DFT results

Formula  Symmetry  Case  Theory  Remark  Result
Mn4Co  I4/mmm  -  r2SCAN  -  ρ 6.86 g/cc; energy relative to the most stable decomposition products 19 meV per atom; cohesive energy 3.64 eV/atom; density of states at the Fermi energy 0.52 per eV per atom
lanthanum samarium thorium nitride LaSm2Th4N7  R-3m  -  r2SCAN  -  minimum plasma energy over polarizations 3.17 eV; ωp,mid/ωp,max (principal values) 1; fraction of incident solar radiation absorbed by a flat surface 42 %; light transmittance τv of a layer of thickness 10 nm under daylight illumination 89 %; −Re(ε)/Im(ε) at a wavelength of 633 nm 1.25; reflectivity at 633 nm 51 %
MgAlSiBAs4  I-4  -  r2SCAN  -  compression modulus 82 GPa
ZnSb2  P21/c  temperature: 600, bands: hse06, carriers: holes, doping: 19  r²SCAN's bands fitted to HSE06's (with spin-orbit coupling)  -  Eg of the adopted band structure in HSE06 with spin-orbit interaction 0.80 eV
(100)-oriented Al3Si10P3 surface  Pmm2  -  r²SCAN+rVV10  may be polar  surface formation energy 1.58 J/m2
ZnSb2O4  C2/m  -  HSE06 with spin-orbit coupling where it matters, over all directions  -  electron effective mass 0.57 m_0
Cs3NbTe4  Pnma  temperature: 300  Boltzmann equation in r²SCAN+rVV10  -  r²SCAN+rVV10 κl,avg at T = 300 K 0.18 W/mK; lowest principal lattice thermal conductivity at 300 K from the phonon Boltzmann equation with r2SCAN force constants 0.17 W/mK; κph anisotropy ratio (max/min, 300 K, r2SCAN-BTE) 1.10; mean fractional phonon linewidth at T = 300 K from r²SCAN Boltzmann transport calculations 6.90 %; fractional contribution of intermode tunnelling to κph at T = 300 K from the phonon Boltzmann equation in r2SCAN 59.07 %
Mg3Si(BO3)2(CO3)2  R-3  -  BSE on r²SCAN  -  linear dichroism at the B 1s absorption edge 29.50 Mb
intermetallic MnFeNi6  P4/mmm  -  r2SCAN  -  cell volume per atom 11.0 Å3/atom
calcium lead telluride CaPb3Te4  Pm-3m  (100) slab  r²SCAN+rVV10  -  surface formation energy 0.38 J/m2
lutetium zirconium oxide Lu4Zr3O12  P-1  -  r²SCAN, at 300 K with vibrations  -  V(300 K) from r2SCAN with phonon contributions 12.85 Å3/atom
YGeTe4  P4/nmm  -  r²SCAN, from the Fermi surface  -  average plasma frequency ωp 4.77 eV